Computed values

crystal & symmetry & case & functional & frequency of the most intense IR-active phonon from 650 to 850 cm⁻¹ [cm⁻¹] & IR intensity of the strongest mode between 650 and 850 cm⁻¹ [km/mol per formula unit] & total IR intensity per unit volume between 650 and 850 cm⁻¹ [km/mol per Å³] & intensity of the strongest IR band in the 650–850 cm⁻¹ region relative to the total IR intensity at all frequencies [%] & maximum phonon frequency ω_max at the Gamma point (no NAC) [cm⁻¹] \\
\hline
LaBO3 & Pnma & window: 650 850 & r2SCAN & 701 & 238 & 3.85 & 6 & 1381 \\